DFT results

compound	system	functional	minimum Cu-Cu interatomic distance in the cluster [Å]	nearest-neighbor distance to a surface O atom [Å]	sum of the Bader charges of the cluster atoms [e]	Hirshfeld net spin population N↑ − N↓ of the cluster [μB]	cluster–support adhesion energy, E_adh (gas-phase cluster fixed in the adsorbed geometry as reference, positive for binding) [eV]
a 3-atom Cu cluster on bare monoclinic WO3(001)	lowest flat-lying form	r2SCAN+rVV10	2.29	1.85	1.06	0.0	5.46